Simulation summary

Within HSE06, HfRhPb in Pnma is found to have a theoretical bandgap energy of 0.00 eV.